Computed values

Compound	Symmetry	Functional	Formation energy [eV/atom]
CdMg$_{4}$SSe$_{4}$	I$\bar{4}$m2, No. 119	r2SCAN meta-GGA	-1.36